Calculated properties

compound & symmetry & theory & result \\
\hline
Zn2ZrGe2 & Cmcm & DFT-PBEsol & V/N 16.2 A^3/atom \\
SmRh6Ge4 & #187 & DFT-PBEsol & electronic density of states near the Fermi level (within about 0.4 eV) 1.036 states/eV per atom; spin polarization near E_F 60.08 % \\